DFT results

## otherwise H-passivated Si(001)-2×1 surface, reaction BH3(g) → BH2* + H* (dissociative adsorption) at the two atoms of one dimer (bare Ge and bare Ge), 2.36 nm² cell
r2SCAN+rVV10 results
transition-state interatomic distance of the B–Ge bond made in the reaction: 2.04 angstrom
transition-state interatomic distance of the H–Ge bond made in the reaction: 1.59 angstrom
TS bond length of the B–H bond that is cleaved: 1.80 angstrom
lower bound on the imaginary vibrational wavenumber of the transition state: 385 cm⁻¹